Bi7Ga2O11 (space group Aem2) | r2SCAN+rVV10 | net spin moment 0.00 μB per atom